Q: What does PBE+D3(BJ) give for W2Mo2SSe7 (Pm) (+4.5% biaxial strain in the (001) plane, other dimensions held)?
A: The calculated band gap is 0.50 eV.

Q: What does DFT (LDA) give for Ca2ZrSnO6 (I4/m)?
A: The calculated band gap is 4.13 eV.

Task: estimate the DFT (PBEsol) result for Bi2RuFeO6 (R3) (remark: not the ground state).
Answer: volume 12.1 Å³ per atom

Q: What does DFT (LDA) give for PtNiGe3 (P3m1) (remark: doubtful: it includes the strain energy of another functional's geometry)?
A: The formation energy is -0.13 eV per atom.

As measured, GeBi4Te7 (P-3m1) has a band gap of 0.22 eV (0 K).
Q: What does DFT (r2SCAN) give for GeBi4Te7 (P-3m1)?
A: The calculated smallest direct gap is 0.618 eV.

Task: estimate the DFT (r2SCAN) result for Al2PSb (P3m1).
Answer: volume 24.7 Å³ per atom

Q: What does DFT (r2SCAN) give for SnGe3Si2N8 (Pm) (+4.5% shear strain between [001] and [010])?
A: The calculated band gap is 2.48 eV.

Q: What does DFT (PBE) give for SnGeSi6 (P1) (P1 order with 56% unlike pairs)?
A: The volume is 22.5 Å³ per atom.

Q: What does DFT (PBE) give for bismuth orthoniobate (Cmmm) (on the lattice of BiVO4)?
A: The mean distance to the nearest neighbour is 2.002 Å and the mean distance from the Nb site to its 6 nearest neighbours is 1.982 Å.

Q: What does DFT (PBE) give for Mn2SeTe (P-6m2) (-3.6% uniaxial strain along [0001])?
A: The magnetic moment is 0.00 μB per atom.

Q: What does DFT (PBE) give for In2GaP3 (Imm2) (+1.6% uniaxial strain along [010])?
A: The calculated band gap is 0.82 eV.

Q: What does TASK give for PbZnNCl (P3m1) (+1.5% biaxial strain in the (0001) plane)?
A: The electron effective mass is 0.40 electron masses.